transition-state theory on optB88-vdW//r²SCAN+rVV10 run on amorphous SiO2 with 4.1 OH/nm², reaction O-H* + Ru(tmm)(CO)3 → O-Ru(CO)3(tmm·H)* (Ru(tmm)(CO)3 = tricarbonyl(trimethylenemethane)ruthenium) at a full inhibitor layer of methanesulfonic acid (bound by MeSO3H + OH* → CH3SO3* + H2O; 3.4 per nm²), less one molecule per cell,, cell footprint 1.45 nm², gas pressure set to 10 Pa (remark: not checked against measurements; from a constrained structure, not a true saddle; one patch of a glass that a learned potential made; the product can fall back, so it assumes a further step that takes 1 s; the slab has a lower form; with estimated vibrations) finished: base-10 logarithm of the per-site net rate in s⁻¹ at 150 °C, assuming no competing reactions = -11.5, base-10 logarithm of the per-site net rate in s⁻¹ at 250 °C, assuming no competing reactions = -12.0, base-10 logarithm of the per-site net rate in s⁻¹ at 350 °C, assuming no competing reactions = -12.4
transition-state theory on rev-vdW-DF2//r²SCAN+rVV10 run on bare Ru(0001), reaction Ru(tmm)(CO)3 → C7H5O3Ru* + H* (by C-H scission; Ru(tmm)(CO)3 = tricarbonyl(trimethylenemethane)ruthenium) at a full inhibitor layer of ethanethiol (bound by EtSH → C2H5S* + ½ H2; 6.3 per nm²), 1.57 nm² cell, gas at 10 Pa (remark: not checked against measurements; a higher saddle may lie on the way; assumes that the H is carried off; the inhibitors move aside, over an unknown barrier; with estimated vibrations) finished: base-10 logarithm of the per-site net rate in s⁻¹ at 150 °C, assuming no competing reactions = -34.1, base-10 logarithm of the per-site net rate in s⁻¹ at 250 °C, assuming no competing reactions = -27.9, base-10 logarithm of the per-site net rate in s⁻¹ at 350 °C, assuming no competing reactions = -23.6
transition-state theory on HSE06-D3(BJ)//r²SCAN+rVV10 run on amorphous Al2O3 with 7.2 OH/nm², reaction Hthd → thd* + H* (by O-H scission; Hthd = 2,2,6,6-tetramethyl-3,5-heptanedione (enol)), cell footprint 2.22 nm², gas pressure set to 10 Pa (remark: r2SCAN+rVV10 missed its lab check on sticking probabilities; one patch of a glass that a learned potential made; the product can fall back, so it assumes a further step that takes 1 s; the slab has a lower form; with estimated vibrations) finished: base-10 logarithm of the per-site net rate in s⁻¹ at 150 °C, assuming no competing reactions = -9.7, base-10 logarithm of the per-site net rate in s⁻¹ at 250 °C, assuming no competing reactions = -9.8, base-10 logarithm of the per-site net rate in s⁻¹ at 350 °C, assuming no competing reactions = -10.7, base-10 logarithm of the per-site net rate in s⁻¹ at 450 °C, assuming no competing reactions = -11.4
transition-state theory on ωB97M-V//r²SCAN+rVV10 run on β-Si3N4(0001) covered with Cl (6.0 nm⁻²) and NH (6.0 nm⁻²), reaction Cl* + aniline → NHPh* + HCl, cell footprint 1.50 nm², gas pressure set to 10 Pa (remark: r2SCAN+rVV10 missed its lab check on sticking probabilities) finished: base-10 logarithm of the per-site net rate in s⁻¹ at 150 °C, assuming no competing reactions = -18.2, base-10 logarithm of the per-site net rate in s⁻¹ at 250 °C, assuming no competing reactions = -15.1, base-10 logarithm of the per-site net rate in s⁻¹ at 350 °C, assuming no competing reactions = -12.9, base-10 logarithm of the per-site net rate in s⁻¹ at 450 °C, assuming no competing reactions = -11.3